LiPdCd2 [Fm-3m, #225], at 5 GPa; GGA-PBEsol; C44: 67.24 GPa; Poisson's ratio (Voigt–Reuss–Hill average): 0.378
GeNiSi [F-43m, #216]; GGA-PBEsol; C44: 50.39 GPa; Poisson's ratio (Voigt–Reuss–Hill average): 0.363; polycrystalline P-wave velocity: 5.564 km/s; aggregate shear-wave velocity VS: 2.579 km/s; Debye temperature (elastic): 357.5 K
Hg3S2Te [I4/mmm]; MACE-MPA-0 (machine-learned potential); C44: 15.48 GPa; Poisson's ratio (Voigt–Reuss–Hill average): 0.356; polycrystalline P-wave velocity: 2.966 km/s; aggregate shear-wave velocity VS: 1.404 km/s; Debye temperature (elastic): 161.7 K
Be2RuPt [P4/mmm, #123]; PET-OMAD-S (machine-learned potential); C44: 102.0 GPa; Poisson's ratio (Voigt–Reuss–Hill average): 0.302; polycrystalline P-wave velocity: 5.362 km/s; aggregate shear-wave velocity VS: 2.853 km/s; Debye temperature (elastic): 429.4 K
La2CoVO6 [P4/mmm, #123]; PET-OMat-S (machine-learned potential); C44: 47.21 GPa; Poisson's ratio (Voigt–Reuss–Hill average): 0.306; polycrystalline P-wave velocity: 5.736 km/s; aggregate shear-wave velocity VS: 3.031 km/s; Debye temperature (elastic): 440.4 K
LiBiBr6 [R-3, #148]; PET-MAD-S 1.6 (machine-learned potential); C44: 2.77 GPa; Poisson's ratio (Voigt–Reuss–Hill average): 0.386; polycrystalline P-wave velocity: 2.000 km/s; aggregate shear-wave velocity VS: 0.861 km/s; Debye temperature (elastic): 93.19 K
CuCdSe2 [R3m, #160]; PET-OMat-S (machine-learned potential); C44: 9.37 GPa; Poisson's ratio (Voigt–Reuss–Hill average): 0.405; polycrystalline P-wave velocity: 3.443 km/s; aggregate shear-wave velocity VS: 1.377 km/s; Debye temperature (elastic): 159.2 K
Cu2GaScO4 [P-3m1, #164], on the lattice of Cu2GaAlO4; MACE-MPA-0 (machine-learned potential); C44: 13.38 GPa